Simulation summary

Crystal	System	Method	Remark	Result
amorphous N57.14Si42.86	Cd at the Si position (Cd_Si), mean of the individual site values	hybrid DFT (HSE06)	this method missed its lab check in oxides; a learned potential made the glass	vertical level above valence band (charge -1 to -2) 1.90 eV; vertical level below conduction band (charge -1 to -2) 2.26 eV
amorphous Si2N2O	O vacancy, mean over sites	hybrid DFT (HSE06)	this method missed its lab check in oxides; a learned potential made the glass; only 5 of 12 sites gave a value	vertical level above valence band (charge 0 to +1) -0.26 eV; vertical level below conduction band (charge 0 to +1) 4.92 eV
amorphous O63.64La18.18Hf18.18	Cl at an interstitial site (Cl_i), mean of the individual site values	hybrid DFT (HSE06)	this method missed its lab check; a learned potential made the glass	vertical level above valence band (charge 0 to -1) 2.50 eV; vertical level below conduction band (charge 0 to -1) 2.80 eV
amorphous O71.43Ta28.57	Ag at the Ta position (Ag_Ta), mean of the individual site values	hybrid DFT (HSE06)	this method missed its lab check; a learned potential made the glass	vertical level above valence band (charge -1 to -2) 3.75 eV; vertical level below conduction band (charge -1 to -2) 1.10 eV; vertical level above valence band (charge -2 to -1) 0.82 eV; vertical level below conduction band (charge -2 to -1) 4.02 eV; vertical level above valence band (charge -3 to -2) 0.84 eV; vertical level below conduction band (charge -3 to -2) 4.05 eV
amorphous O66.67Ge33.33	C at an interstitial site (C_i), mean of the individual site values	hybrid DFT (HSE06)	this method missed its lab check; a learned potential made the glass; often inside a band	vertical level above valence band (charge +1 to +2) -0.40 eV; vertical level below conduction band (charge +1 to +2) 5.61 eV
amorphous O60Y40	Cl at an interstitial site (Cl_i), mean of the individual site values	hybrid DFT (HSE06)	this method missed its lab check; a learned potential made the glass; only 1 of 6 sites gave a value	vertical level above valence band (charge 0 to +1) -0.11 eV; vertical level below conduction band (charge 0 to +1) 5.51 eV
amorphous La2O3	C on La's site, mean over sites	hybrid DFT (HSE06)	this method missed its lab check; a learned potential made the glass; only 2 of 6 sites gave a value	vertical level above valence band (charge 0 to -1) 4.20 eV; vertical level below conduction band (charge 0 to -1) 0.54 eV